crystal; space group; theory; result
BaCaCdSb2; Cmc21, No. 36; r2SCAN meta-GGA; "length of lattice vector a 4.754 angstrom; cell length b 18.82 angstrom; unit-cell edge length c 7.481 angstrom; crystallographic density Dx 5.293 g/cc; mean NN distance 3.074 angstrom"
KRb2Cu3As2; R-3m, No. 166; HSE06 hybrid DFT; calculated bandgap 2.1 eV
potassium hexafluoroiridate(V) (KIrF6); R-3m, No. 166; mTASK; net magnetization 0.2 μB per atom
P4Se4Br3Cl; Cm, No. 8; rVV10; heat of formation -0.2 eV atom⁻¹